Calculated properties

[r²SCAN+rVV10] Si(110) surface with all other sites capped by H, band of the symmetric Si-Cl stretch of Cl bonded to Si (mixed with the Si-Si stretch of SiH bonded to two Cl and Si; one mode per cell) at the reacting site after the step SiH2Cl2(g) → SiHCl2* + H* (at two bonded surface atoms (bare Si and bare Si)), 1.3 nm² cell (remark: the product may have lower forms): harmonic wavenumber = 528 cm-1, harmonic wavenumber with D in place of H = 513 cm-1
[RPBE at r²SCAN's lattice] monoclinic hafnia, Ca-Si pair (CaHf–SiHf), charge -2, C1 symmetry, local vibrational mode: the 2nd highest of 2 (remark: its lab check passed, but had no case like this; the structure may be metastable in r2SCAN): harmonic wavenumber = 851 cm-1
[rev-vdW-DF2] hydroxylated α-Al2O3(0001) with a bridging OH density of 15.3 nm⁻², band of the Al-O stretch of OH bonded to two Al (mixed with the motion of the slab's own bonds; one mode per cell) at the reacting site after the step O-H* + SiMe3Cl → O-SiMe3* + HCl, 1.4 nm² cell (remark: such values missed their lab check in r2SCAN+rVV10; the product may have lower forms; less sure, as it couples to atoms that were held): harmonic wavenumber = 649 cm-1
[r²SCAN+rVV10] amorphous SiO2 with a surface OH density of 4.1 nm⁻², band of the O-H stretch of hydrogen-bonded OH bonded to Si (the highest in wavenumber of 3 such; one mode per cell) at the reacting site before the step O-H* + O-SiMe2(NMe2)* → (O)2SiMe2* + HNMe2 (earlier: SiMe2(NMe2)2 binds at O-H and loses NMe2 as HNMe2), 1.5 nm² cell (remark: such values missed their lab check in r2SCAN+rVV10; one small patch, and a learned potential made the glass): harmonic wavenumber = 3674 cm-1, harmonic wavenumber with D in place of H = 2674 cm-1
[r²SCAN+rVV10] β-phase Si3N4 (0001) surface with areal densities of 6.0 NH2/nm² and 6.0 NH/nm², band of the Si-N stretch of NH2 bonded to Si (mixed with the motion of the slab's own bonds; 3 modes per cell) at the reacting site before the step N-H* + Hf(OMe)4 → N-Hf(OMe)3* + MeOH, 1.5 nm² cell (remark: such values missed their lab check in r2SCAN+rVV10): harmonic wavenumber (intensity-weighted mean) = 835 cm-1, harmonic wavenumber with D in place of H = 792 cm-1